## (2×2)-O/Ru(0001) (0.25 ML, hcp hollow), C atom (bonded to 3 H and N; one of 6 alike) of intact adsorbed SiH(NMe2)3, coverage 0.99 × 10¹⁴ cm⁻²
r2SCAN ΔSCF on r2SCAN+rVV10 geometries results
remark: its lab check passed, but had no case like this; at best metastable, as a reacted form is lower; the hole is probably overscreened in this small cell
core-level C 1s binding energy (from the Fermi level, calibrated to one measured line): 286.17 eV

## gas-phase reaction Mo(NtBu)2(NMe2)2 + SiH4 → Mo(NtBu)2H(NMe2) + SiH3(NMe2)
PBE0-D3(BJ)//ωB97M-V results
remark: not checked against measurements; a lower saddle may have been missed
activation enthalpy at 298 K (one step, from separated reactants): 34.2 kJ/mol

## H transfer from adsorbed Cp to the Al/Ir-terminated IrAl(110) surface to form cyclo[CCHCHCHCH]* and H*
harmonic transition-state theory on rev-vdW-DF2 results
remark: this method missed its lab check on barriers
log10 of the forward rate constant in s⁻¹ (200 °C): 4.9
log10 of the forward rate constant in s⁻¹ (300 °C): 6.4
log10 of the forward rate constant in s⁻¹ (400 °C): 7.4
log10 of the backward rate constant in s⁻¹ (300 °C, per site at unit coverages): 8.0

## hydroxylated α-cristobalite SiO<sub>2</sub>(101) with 4.9 single silanols per nm², reaction O-TaCl4* + BEt3 → O-TaEtCl3* + BEt2Cl (ligand swap with a co-reactant; following O-H* + TaCl5 → O-TaCl4* + HCl; the grafted Ta is bonded to one O and one OH of the surface), cell cross-section 1.63 nm² parallel to the surface
r2SCAN+rVV10 results
remark: not checked against measurements
adsorption energy before reaction (negative if bound): -0.60 eV
reaction energy (from the separated reactants to the separated products): 0.58 eV
reaction energy (from the separated reactants to the separated products, at the best site found): 0.37 eV
reaction energy (from the separated reactants to the adsorbed products, before desorption): 0.08 eV
desorption energy of the gaseous product: 0.50 eV

## Si (space group No. 227), 1/2[1-10](111) slip, shuffle-type slip plane
r2SCAN results
slip vector length: 3.850 Å

## gas-phase dissociative ionization e⁻ + InH2(NEtMe) → InH(NEtMe)⁺ + H + 2 e⁻
CCSD(T)//ωB97X-D3(BJ) results
remark: not checked against measurements
thermochemical threshold energy at 0 K: 9.29 eV

## the reaction COH* → CO* + H* on Ir(211)
optB88-vdW//rev-vdW-DF2 results
remark: the same calculation in rev-vdW-DF2 missed its lab check
activation barrier from the adsorbed reactant: 0.46 eV

## oxygen interstitial defect in amorphous In-Ga-Zn oxide of metal composition In:Ga:Zn = 4:1:1, peroxide dumbbell when relaxed at charge 0, O–Zn 2.04 Å and O–In 2.20/2.46 Å at one end, O–In 2.10/2.35 Å at the other, ε<sub>F</sub> at CBM, vs. ½O<sub>2</sub>
DD-PBE0 results
remark: a learned potential made the glass; not checked against measurements, and a related check on crystals missed; one site in one model
formation energy (charge 0): 1.05 eV
formation energy (charge -2): -1.10 eV

## a-InGaZnO<sub>4</sub> obtained at a quenching rate of 3 K ps⁻¹, O atom (bonded to 2 In and 2 Zn; 3.25 Å from the defect) at an O vacancy holding one H (charge -1; as H on metal; the missing O was bonded to 2 In, 1 Ga and 1 Zn; nearest metals Zn at 1.7 Å, Ga at 1.7 Å, In at 2.0 Å, In at 2.3 Å and Zn at 3.2 Å)
r2SCAN results
remark: not checked against measurements; a learned potential made the glass; it may ionize in a larger cell; metals trap two of the electrons, and in HSE06 such forms are almost never as stable as charge +1; without the cell's charged background, about 0.2 eV higher per unit of positive charge; with the core hole its sign may differ
initial-state O 1s binding-energy shift (relative to its element's mean in the defect-free film): 0.10 eV
initial-state O 1s binding-energy shift (relative to the same atom without the defect): -0.23 eV

## clean (001) surface of anatase TiO<sub>2</sub>, etch step CF4(g) → CF3 (on 1 O and 1 Ti) + F (on 1 Ti) (CF4 breaking its C-F bond), simulation cell with a 1.28 nm² cross-section parallel to the surface
r2SCAN+rVV10 results
remark: the saddle covers only a later part of the step
F-C distance at the transition state (a bond that the reaction breaks): 1.94 Å
lower bound on the transition state's imaginary frequency: 334 cm-1

## the reaction CH3O* → HCHO* + H* on Rh(111)
r2SCAN+rVV10//rev-vdW-DF2 results
remark: the same calculation in rev-vdW-DF2 missed its lab check; the slab's lower magnetic state isn't used
activation barrier from the adsorbed reactant: 0.55 eV

## AlMe2Cl adsorbed on amorphous Si3N4 with 4.3 F and 4.3 NH per nm², coverage 0.86 per nm², intact
ωB97M-V//r2SCAN+rVV10 results
remark: not checked against measurements; one small patch, and a learned potential made the glass; the surface is metastable, as it has a lower form
adsorption energy (against half a free [AlMe2Cl]2 molecule): -0.63 eV

## isolated neutral Ne–Ta diatomic system, lowest-energy state found, classical scattering from the repulsive branch, Ta incident on Ne at rest, as a function of laboratory energy
scalar-relativistic r2SCAN results
remark: not checked against measurements
nuclear stopping cross section (at 997 eV): 588 eV Å²
nuclear stopping cross section (at 2990 eV): 1050 eV Å²
nuclear stopping cross section (at 9967 eV): 1840 eV Å²
nuclear stopping cross section (at 29900 eV): 2750 eV Å²

## Mo<sub>3</sub>Si (space group No. 223), Mo–Si vacancy pair
r2SCAN results
remark: this method missed its lab check on diffusion in compounds
migration barrier: 1.93 eV
activation energy of diffusion, formation plus migration (stoichiometric crystal at 300 °C): 7.12 eV
migration barrier counted from the lowest metastable state on its path: 1.82 eV

## OH⁻ attack on SiH<sub>2</sub>(GeH<sub>3</sub>)–H (molecular model of SiGe) in water with rupture of the Si–H bond, 3 additional explicit water molecules, 1 M etchant, associative mechanism
DLPNO-CCSD(T)/CBS//B3LYP-D4 plus ωB97M-V/SMD solvation results
remark: this method missed its lab check; the change with temperature is unreliable
log10 of the Eyring rate per bond in s⁻¹ (80 °C, 1 mol/L of etchant): 0.2

## bare Mo(110), reaction Mo(NtBu)2(NMe2)2 → Mo(NtBu)2(NMe2)* + NMe2* (Mo(NtBu)2(NMe2)2 = bis(tert-butylimido)bis(dimethylamido)molybdenum) at a full inhibitor layer of butanethiol (bound by BuSH → C4H9S* + ½ H2; 5.9 per nm²), less one molecule per cell,, 1.54 nm² cell, gas at 10 Pa
transition-state theory on rev-vdW-DF2//r2SCAN+rVV10 results
remark: not checked against measurements; a structure isn't fully relaxed; a surface atom is drawn up, over an unknown barrier; from a constrained structure, not a true saddle; its electronic state is in doubt; with estimated vibrations
Arrhenius activation energy of the reaction from the adsorbed state (250 °C): 6.22 eV
log10 of the rate constant of the reaction from the adsorbed state in s⁻¹ (250 °C): -51.4
log10 of the reaction probability per collision (250 °C): -65.7

## monoclinic HfO<sub>2</sub>, interstitial titanium atom, net magnetization 0 μB (q = +4), 1 μB (q = +3)
HISS results
remark: this method missed its lab check
transition level above valence band (+4/+3): 2.42 eV
transition level below conduction band (+4/+3): 4.16 eV

## BN (space group F-43m), Fe on B's site, in its lowest form at each charge
r2SCAN results
remark: not checked against measurements
transition level above valence band (+1/0): 1.57 eV
pressure coefficient of the transition level's height above the valence band (+1/0): 16 meV/GPa
pressure coefficient of the transition level's depth below the conduction band (+1/0): -12 meV/GPa

## gas-phase release of a singly charged fluorine cation from WF<sub>5</sub>(OH)⁺ to form WF<sub>4</sub>(OH)
ωB97M-V//ωB97X-D3(BJ) results
remark: not checked against measurements
dissociation energy at 0 K: 10.20 eV

## Au diffusion along the Σ9 (221)[1-10] symmetric tilt grain boundary in fcc Cu
PBEsol results
remark: the same calculation in r2SCAN missed its lab check
energy of the substitutional Au above the most stable state of Au there: 0.00 eV
energy of the pair of substitutional Au and a vacancy on Cu sites above the most stable state of Au there: 0.21 eV
energy of the Au interstitial or interstitialcy above the most stable state of Au there: 0.95 eV

## vacant O site in amorphous In–Ga–Zn oxide (In:Ga:Zn = 1:4:1), number of atoms: 174, sample index: 5
HISS + transition-state theory with r2SCAN prefactors results
remark: a learned potential made the glass; not checked against measurements; the highest saddle's energy is only estimated
log10 of the defect's diffusivity in cm²/s (charge +2, at 100 °C): -26.2
log10 of the defect's diffusivity in cm²/s (charge +2, at 200 °C): -20.8
log10 of the defect's diffusivity in cm²/s (charge +2, at 300 °C): -17.3
log10 of the defect's diffusivity in cm²/s (charge +2, at 400 °C): -14.8

## a 5-atom Al cluster on graphene, unreacted with the surface
PBEsol results
remark: the same calculation in r2SCAN+rVV10 missed its lab check; a larger cell may hold a lower, longer shape
energy of the heaped or upright form less the flat-lying form: -0.30 eV

## L10 NbIr
RPBE results
remark: not checked against measurements; the lattice has imaginary phonons at 295 K in one or more functionals
Fermi surface area summed over both spins: 51.4 Å⁻²
mean Fermi velocity: 7.00 ×10⁵ m/s
density of states at the Fermi level: 0.821 states/(eV atom)

## an N dangling bond (backed by three Ga) near the interface of Si3N4 on the polar faces of GaN, 1.1 Å into the GaN from interface 2, the N face, (000-1), of GaN against Si3N4
TASK results
remark: one site in one model; shallow levels aren't counted
stable charge with the Fermi level at the VBM of GaN: 0.00 e
stable charge with the Fermi level at the CBM of GaN: -1 e

## wet chemical oxidation of the Si-Sn bond in SiGeSn (cluster model SiF<sub>3</sub>-SnH<sub>3</sub>) by HO<sub>2</sub>⁻ in water, microsolvated by 3 additional H2O, c(etchant) = 1 mol/L, oxidation in multiple steps
ωB97M-V/C-PCM//B3LYP-D4 results
remark: this method missed its lab check; no saddle was found, so a constrained structure stands in for it; in ωB97M-V/SMD it lies below a neighboring minimum, so is no barrier from that side
Gibbs energy of the third transition state relative to the separated reactants (Si-O forms, 25 °C): -68.5 kJ/mol

## non-crystalline silicon oxycarbide containing 9 atom % C but no H (simulation cell Si<sub>42</sub>C<sub>10</sub>O<sub>64</sub>), one CH4 molecule, in the ring of 10 Si, 1 C and 9 O forming one cell's limiting constriction, whose centre lies 2.34 Å from the nearest atom of the undistorted network, shortest contact 2.04 Å for H···O
transition-state theory on r2SCAN+rVV10 results
remark: not checked against measurements; the glass is a bond-switching model; uncertain by an order of magnitude or more; a real film may be far more permeable
log10 of the permeability in mol/(m s Pa) (that cell's, dilute gas, 200 °C): -29.2
log10 of the permeability in mol/(m s Pa) (that cell's, dilute gas, 400 °C): -25.1
log10 of the permeability in mol/(m s Pa) (that cell's, dilute gas, 900 °C): -20.7

## wurtzite AlN (space group No. 186), aluminum-site iron, charge state -1, 4 unpaired electrons, free-carrier scattering neglected, defect concentration 1 × 10²⁰ cm⁻³
HSE06 (partly with r2SCAN force constants) + T-matrix and Boltzmann transport results
remark: the same calculation in r2SCAN missed its lab check on dopants that give free carriers; the defect's scattering is probably a little low; leaves out scattering by the defect's spin or reorientation
mean phonon-defect scattering rate from the force-constant change alone (2 THz): 0.62 ns⁻¹
mean phonon-defect scattering rate from the force-constant change alone (3 THz): 14 ns⁻¹
mean phonon-defect scattering rate from the force-constant change alone (4 THz): 69 ns⁻¹
mean phonon-defect scattering rate from the force-constant change alone (6 THz): 63 ns⁻¹
mean phonon-defect scattering rate from the force-constant change alone (8 THz): 79 ns⁻¹
mean phonon-defect scattering rate from the force-constant change alone (12 THz): 68 ns⁻¹

## Cu2O(100) with 5.6 bridging OH per nm² (a model of copper's native oxide), reaction C2H3O2* + H2 → AcOH + H* at a full inhibitor layer of acetic acid (bound by AcOH + OH* → C2H3O2* + H2O; 5.6 per nm²), 1.43 nm² cell, gas at 10 Pa
transition-state theory on optB88-vdW//r2SCAN+rVV10 results
remark: r2SCAN+rVV10 missed its lab check on layers' densities and losses; a lower path may exist; the reference surface relaxed to a lower form
log10 of the net rate per site in s⁻¹, ignoring competing reactions (150 °C): -8.4
log10 of the net rate per site in s⁻¹, ignoring competing reactions (250 °C): -6.3
log10 of the net rate per site in s⁻¹, ignoring competing reactions (350 °C): -4.9
log10 of the net rate per site in s⁻¹, ignoring competing reactions (450 °C): -3.9

## amorphous In-Ga-Zn oxide (In:Ga:Zn = 3:2:1), O atom (bonded to 3 In and 1 Zn; 3.30 Å from the defect) at an O vacancy (charge 0; the missing O was bonded to 2 In and 2 Ga; nearest metals In at 1.9 Å, Ga at 2.2 Å, In at 2.3 Å, Ga at 2.4 Å and In at 2.9 Å)
LAK on r2SCAN geometries results
remark: such values missed their lab check; a learned potential made the glass
quadrupole coupling C_Q of ¹⁷O: -2.26 MHz

## isolated neutral Mo–La diatomic system, energy: CM frame, scattering: classical, potential: repulsive part, state: lowest found
scalar-relativistic LDA results
remark: not checked against measurements
momentum-transfer cross section (at 100 eV): 5.11 Å²
momentum-transfer cross section (at 300 eV): 3.41 Å²
momentum-transfer cross section (at 1000 eV): 1.93 Å²
momentum-transfer cross section (at 3000 eV): 1.05 Å²

## normally coordinated O atom near the a-Al<sub>2</sub>O<sub>3</sub>/bixbyite In<sub>2</sub>O<sub>3</sub>(001) interface, 3.0 Å into the amorphous Al2O3 from interface 1, total charge +1, reaction: O-H → H on another O, sought towards the channel's middle
r2SCAN results
remark: one path at one site in one model; not checked against measurements
forward barrier: 0.31 eV
reverse barrier: 0.54 eV
reaction energy (final less initial state): -0.23 eV

## formation of Hf(SiH<sub>2</sub>F)F<sub>3</sub> from HfF<sub>4</sub> and SiH<sub>2</sub> via gas-phase insertion
ωB97M-V//ωB97X-D3(BJ) results
remark: this method missed its lab check on transition metals' reaction enthalpies
reaction enthalpy at 298 K: -111.5 kJ/mol
Gibbs energy of reaction at 100 °C and 1 bar: -62.8 kJ/mol
Gibbs energy of reaction at 200 °C and 1 bar: -48.8 kJ/mol
Gibbs energy of reaction at 300 °C and 1 bar: -34.7 kJ/mol
Gibbs energy of reaction at 400 °C and 1 bar: -20.6 kJ/mol